First-principles data

| compound | system | theory | net spin on all the Al atoms [electrons] | net spin on all the Hf atoms [electrons] | net spin on all the O atoms [electrons] |
|---|---|---|---|---|---|
| theta-aluminum oxide | Hf substituting for Al next to an O monovacancy (Hf_Al–V_O), charge 0, spin 1/2, on the Al site with 6 O at a mean 1.93 Å and the O site with 3 Al at a mean 1.79 Å, about Cs symmetry | r2SCAN on HSE06 geometries | 0.29 | 0.48 | 0.24 |